First-principles data

cubic Ir(111) on a rhombohedral AgScO₂(01-12) substrate by r2SCAN+rVV10 -> shortest interatomic distance across the interface 2.10 angstrom, interfacial dipole 1.32 eV
cubic Ag(110) on an orthorhombic Ca₃SiO(100) substrate by r2SCAN+rVV10 -> shortest interatomic distance across the interface 2.39 angstrom, interfacial dipole 2.22 eV